Calculated properties

crystal & case & theory & remark & result \\
\hline
H-terminated Si(110) (one H per surface Si atom) & etch step (*Si)(*SiH)2Si• + FNO(g) → (*Si)(*SiH)2SiF + NO(g) (the dangling bond taking F from FNO), 1.25 nm² surface cell & r2SCAN+rVV10 & its k-points omit Γ, so the gap may be too wide & highest occupied level of the slab (before the step, relative to vacuum) -5.07 eV; lowest unoccupied level of the slab (before the step, relative to vacuum) -3.87 eV \\
amorphous Si3N4 with 4.3 NH2 and 4.3 NH per nm² & etch step (*N)SiF3 + HF(g) → *NH + SiF4(g) (HF breaking the last Si-N back bond; once the site has reacted with 2 HF), at the Si that starts bonded to F at 1.58, F at 1.58, F at 1.58 and N at 1.67 Å, whose 1.67 Å bond breaks, 1.16 nm² cell & r2SCAN+rVV10 & its edge-sharing tetrahedra may be unusually reactive; one patch of a glass that a learned potential made; one site of one small amorphous model; the surface is metastable, as it has a lower form & highest occupied level of the slab (after the step, with any gaseous product gone, relative to vacuum) -4.45 eV; lowest unoccupied level of the slab (after the step, with any gaseous product gone, relative to vacuum) -0.76 eV; change in the cell's outward dipole (after the step, with any gaseous product gone, from the surface before the step) 0.44 e Å \\
α-cristobalite SiO2(101) with a single-silanol surface concentration of 4.9 × 10¹⁴ cm⁻² & reaction OH* + EtOH → OEt* + H2O (surface group's replacement), 1.63 nm² supercell & r2SCAN+rVV10 & - & highest occupied level of the slab (before the step, relative to vacuum) -8.31 eV; lowest unoccupied level of the slab (before the step, relative to vacuum) -1.59 eV; change in the cell's outward dipole (at the transition state, from the surface before the step) 0.44 e Å \\
slab of GaN(10-10) with one NH2 adsorbed at each top-layer Ga site and one H at each top-layer N site & etch step *Ga + *NH2 + HCl(g) → *Ga-Cl + NH3(g) (HCl turning NH2 into NH3), 0.99 nm² surface cell & r2SCAN+rVV10 & - & highest occupied level of the slab (before the step, relative to vacuum) -5.09 eV; lowest unoccupied level of the slab (before the step, relative to vacuum) -2.53 eV; highest occupied level of the slab (after the step, with any gaseous product gone, relative to vacuum) -5.49 eV; lowest unoccupied level of the slab (after the step, with any gaseous product gone, relative to vacuum) -2.91 eV \\
hydroxylated monoclinic-phase HfO2(001) at 7.6 bridging OH per nm² & reaction O-AlEt2* + H2O → O-AlEt(OH)* + C2H6 (co-reactant's ligand exchange; following O-H* + AlEt3 → O-AlEt2* + C2H6; the grafted Al is bonded to two O of the surface), 1.06 nm² supercell & r2SCAN+rVV10 & - & highest occupied level of the slab (before the step, relative to vacuum) -5.78 eV; lowest unoccupied level of the slab (before the step, relative to vacuum) -2.54 eV; change in the cell's outward dipole (at the transition state, from the surface before the step) 0.44 e Å \\
fluorinated rutile GeO2(110), with 5.6 terminal F and 5.6 bridging F per nm² & etch step *GeF2 + *O + HF(g) + HF(g) → *GeF2-F + *O-H + HF(g) (HF splitting its H-F bond over GeF2 and O, with a second HF as the proton's relay), at a site with one Ge that starts bonded to O at 1.84, O at 1.84, O at 1.86, O at 1.86, F at 1.92 and F at 1.92 Å, 1.07 nm² cell & r2SCAN+rVV10 & sensitive to the slab's thickness & highest occupied level of the slab (before the step, relative to vacuum) -9.76 eV; lowest unoccupied level of the slab (before the step, relative to vacuum) -7.01 eV; change in the cell's outward dipole (at the transition state, from the surface before the step) 0.05 e Å \\
α-Al2O3(0001) bearing 15.3 bridging OH per nm² (hydroxylated) & reaction O-GaMe2* + H2O → O-GaMe(OH)* + CH4 (co-reactant's ligand exchange; following O-H* + GaMe3 → O-GaMe2* + CH4; the grafted Ga is bonded to one O and one OH of the surface), 1.37 nm² supercell & r2SCAN+rVV10 & - & highest occupied level of the slab (after the step, with any gaseous product gone, relative to vacuum) -6.11 eV; lowest unoccupied level of the slab (after the step, with any gaseous product gone, relative to vacuum) -1.05 eV; change in the cell's outward dipole (after the step, with any gaseous product gone, from the surface before the step) -0.21 e Å \\
bare bixbyite In2O3(111) slab & etch step *InBr + HBr(g) → *InBr-Br + H (on 1 O), where Br is shared with In (HBr splitting its H-Br bond; once the site has reacted with 1 HBr), 1.78 nm² surface cell & r2SCAN+rVV10 & - & highest occupied level of the slab (before the step, relative to vacuum) -6.49 eV; lowest unoccupied level of the slab (before the step, relative to vacuum) -5.08 eV \\
Si0.5Ge0.5(100)-(2×1), with one Cl on each dimer atom & etch step (*Si)2SiCl2 + HCl(g) → (*Si)SiCl3 + *SiH (HCl breaking the Si-Si back bond; once the site has reacted with 1 HCl), at the Si that starts bonded to Cl at 2.06, Cl at 2.07, Si at 2.36 and Si at 2.38 Å, whose 2.38 Å bond breaks, 1.22 nm² cell & r2SCAN+rVV10 & includes the strain of a crowded layer; its k-points omit Γ, so the gap may be too wide; one random arrangement of the alloy & highest occupied level of the slab (before the step, relative to vacuum) -6.30 eV; lowest unoccupied level of the slab (before the step, relative to vacuum) -4.77 eV \\